Formula & Case & Functional & Remark & Transition level above valence band of 4H-SiC (-3/-4) [eV] \\
\hline
Si vacancy near the interface of SiO$_{2}$ on the (1$\bar{1}$00) face of 4H-SiC & 1.1 Å into the 4H-SiC from interface 2, at a site bonded to 3 C + 1 O & TASK & one site in one model; one charge is only metastable; includes a wider rearrangement of the stack; its rebonding leaves an atom further out short of a bond; not converged with the cell's size; the same calculation in HSE06 missed its lab check & 3.57 \\